DFT results

Q: What does r2SCAN+rVV10 give for the reaction SiH3* → SiH2* + H* (decomposition of an adsorbed fragment; the group's H moves to a surface Si atom that is bonded to its site, and its Si atom bonds to a surface Si atom that is bonded to its site) at neighbouring atoms of two dimers in one row (Si-SiH3 and Si-H) on clean Si(001)-(2×1) apart from the reaction site (2.36 nm² cell) (remark: a state with two lone dangling bonds may have a lower, spin-polarized form)?
A: The r(H-Si), bond formed, in the product geometry is 1.50 Å and the Si-Si internuclear distance across the new bond in the optimized product structure is 2.34 Å.

Task: estimate the r2SCAN+rVV10 result for the reaction SiH2Cl* → SiHCl* + H* (decomposition of an adsorbed fragment; the group's H moves to a surface Si atom that is three or more bonds from its site, and its Si atom bonds to a surface Ge atom that is two bonds from its site) at the two atoms of one dimer (Si-SiH2Cl and Si-Cl) on otherwise clean Si(001)-2×1 with one Ge atom occupying the closest equivalent top site that is not bonded to the site (2.36 nm² cell) (remark: a bare dimer is flat rather than buckled in some state).
Answer: r(H-Si), bond formed, in the product geometry 1.49 Å and r(Si-Ge), bond formed, in the product geometry 2.45 Å

Task: estimate the r2SCAN+rVV10 result for the reaction C4H7O2* + H2 → nPrCOOH + H* at a full inhibitor layer of butanoic acid (bound by nPrCOOH + NH2* → C4H7O2* + NH3; 4.3 per nm²) on a-Si3N4 with 4.3 NH2/nm² and 4.3 NH/nm² (1.16 nm² cell) (remark: its edge-sharing tetrahedra may be unusually reactive; one patch of a glass that a learned potential made; the slab has a lower form).
Answer: d_H-Si (new bond, product state) 1.48 Å